the gas-phase dissociation AsO(OH)2⁺ → As(OH)2⁺ + O; ωB97M-V//ωB97X-D3(BJ) (remark: not checked against measurements); ΔE_diss(0 K) 1.90 eV
monoclinic HfO2 [P21/c], Tc on Hf's site, net spin 0 μB at charge +3 and 1 μB at charge +2; HSE (remark: the host also self-traps holes; such energies were too low in their lab check); E_opt (vertical), hole photoionization to the valence band from charge +3 1.34 eV
single V atom on freestanding 1T-HfS2 monolayer with one S vacancy in the top S layer, at the transition state for passing through; r²SCAN+rVV10 (remark: the spin state depends on the k-mesh); site-projected moment of V (Hirshfeld scheme) 3.25 μ_B; M_tot 5 μ_B
Mo on Hf's site in free-standing monolayer 1T-HfS2; HSE (remark: such sites, shapes and spins missed their lab check); spin magnetic moment per supercell, charge state 0 2 μ_B; nearest-neighbor distance of the Mo atom (to S) in the 0 charge state 2.46 Å; Bader net charge on molybdenum in charge state 0 1.62 e; spin magnetic moment per supercell, charge state -1 3 μ_B; nearest-neighbor distance of the Mo atom (to S) in the -1 charge state 2.53 Å; Bader net charge on molybdenum in charge state -1 1.42 e
bare Cu(111), inhibitor layer of chlorotrimethylsilane (bound by SiMe3Cl → SiC3H9* + Cl*), 1.48 nm² cell; optB88-vdW//r²SCAN+rVV10 (remark: r2SCAN+rVV10 missed its lab check on layers' densities and losses; this layer may not form); reaction energy per newly adsorbed molecule as the surface density rises from 0 to 0.7 molecules/nm² -0.60 eV; reaction energy per newly adsorbed molecule as the surface density rises from 0.7 to 1.3 molecules/nm² -0.72 eV; reaction energy per newly adsorbed molecule as the surface density rises from 1.3 to 2 molecules/nm² -0.88 eV; reaction energy per newly adsorbed molecule as the surface density rises from 2 to 2.7 molecules/nm² 1.04 eV
surface obtained from bare a-Al2O3 by exchanging 2.7 O per nm² for 2 Cl apiece, reaction O(surface) + Cl2(g) → 2 Cl(surface) + 1/2 O2(g), 1.11 nm² cell; rev-vdW-DF2//r²SCAN+rVV10 (remark: not checked against measurements; a rebuilt layer, which a real surface needn't reach; one patch of a glass that a learned potential made); average reaction energy from zero to this coverage -0.70 eV
Zn/Nb co-doped rocksalt GaN with 25% Zn and 12.5% Nb on the cation sites, stress-free, one quasi-random Ga30Zn12Nb6N48 cell; r²SCAN+rVV10 (remark: this method missed its lab check); relative energy with respect to the wurtzite phase 582.3 meV per formula unit
diamond-cubic Ge, nearest-neighbor Vac_Ge–Bi_Ge pair, net spin 2 μB at charge -1 and 1 μB at charge -2; DD-r²SCAN (remark: the spin is unsure; depends on the cell's size; such values missed their lab check); Eem^vert (e⁻ capture, initial q = -1) 0.32 eV; vertical defect-to-conduction-band transition energy, initial charge -2 0.38 eV; vertical photoluminescence energy for hole capture at charge -2 0.32 eV; E_opt (vertical), hole photoionization to the valence band from charge -1 0.39 eV
elementary step CNH2* → CNH* + H* at the N/Ti-terminated (100) surface of TiN; harmonic transition-state theory on RPBE//rev-vdW-DF2; log10 of the forward rate coefficient in s⁻¹ at 200 °C 3.7; log10 of the forward rate coefficient in s⁻¹ at 300 °C 5.3; log10 of the forward rate coefficient in s⁻¹ at 400 °C 6.5; log10 of the backward rate constant in site⁻¹ s⁻¹ at 300 °C and unit coverages 6.2
gas-phase reaction between InF3 and atomic H yielding InF2 and HF by abstraction; ωB97X-D3(BJ); Hirshfeld stockholder charge on the first product's indium atom 0.71 e; length of the newly formed H–F bond in the second product 0.93 Å; Mayer bond order of the new H-F bond in the second product 0.97
gas-phase dissociation Si(OH)(OMe)2 → Si(OMe)2 + OH; PBE0-D3(BJ)//ωB97X-D3(BJ) (remark: not checked against measurements); dissociation energy at 0 K 3.40 eV
isolated neutral Sr–Y atom pair, lowest electronic state found, head-on collision, by centre-of-mass energy; scalar-relativistic LDA (remark: not checked against measurements); turning-point distance for a collision energy of 1000 eV 0.639 Å; turning-point distance for a collision energy of 3000 eV 0.4585 Å
gas-phase dissociative electron attachment e⁻ + Ti(OiPr)2 → Ti(OiPr)⁻ + OiPr; r²SCAN-D4//ωB97X-D3(BJ) (remark: not checked against measurements); 0 K thermochemical limit for the reaction 4.33 eV
4H-SiC, Al_C center, in its lowest form at each charge; HSE (remark: the same atoms are lower as another defect; not checked against measurements); relaxation volume of the defect with charge 0 18.2 Å³; dE_f/dε for biaxial strain in the (001) plane, tension positive, q = 0 -419 meV/%; strain derivative of the defect formation energy for uniaxial stress along [100] (tensile strain positive), charge state 0, minimum over defect orientations -222 meV/%; strain derivative of the defect formation energy for uniaxial stress along [100] (tensile strain positive), charge state 0, maximum over defect orientations -138 meV/%
(2×1)-reconstructed Si(100) carrying one H on every dimer atom, etch step (*Si)2(*SiH)SiH + CF2(g) → (*Si)2SiH-CF2-*SiH (CF2 inserting into the Si-Si dimer bond), 1.18 nm² cell; HSE06-D3(BJ)//r²SCAN+rVV10 with a CCSD(T) cluster correction (remark: not checked against measurements); adsorption energy of the reactant in the initial state, negative when bound -0.13 eV; ΔE from the separated reactants to the product -2.27 eV
a-In-Zn-O (cation ratio In:Zn = 5:1), O atom (bonded to 3 In and 1 Zn; 3.59 Å from the defect) at an O vacancy (charge 0; the missing O was bonded to 1 In and 2 Zn; nearest metals In at 1.7 Å, Zn at 1.7 Å, Zn at 2.6 Å, In at 3.5 Å and In at 3.6 Å); HSE06 on r²SCAN geometries (remark: such values missed their lab check; a learned potential made the glass; the sign means little, as η is near 1); C_Q (e²qQ/h) of ¹⁷O 2.14 MHz